Simulation summary

With RPBE on rescaled r²SCAN geometries, we obtain for O trapped at a vacancy of C in V2AlC (P63/mmc) (O next to 6 V) (remark: not checked against measurements) a binding energy of interstitial O to the vacancy (positive if they attract, without zero-point energy) of 1.15 eV and a binding energy of interstitial O to the vacancy (positive if they attract, with zero-point energy from r2SCAN) of 1.15 eV.
With DFT (r2SCAN), we obtain for the V_Al–O complex in Ti₂AlN (titanium aluminum nitride) (P6₃/mmc, no. 194) (O adjacent to 3 Ti) (remark: not checked against measurements) a binding energy of interstitial O to the vacancy (positive if they attract, without zero-point energy) of 0.71 eV and a binding energy of interstitial O to the vacancy (positive if they attract, with zero-point energy) of 0.71 eV.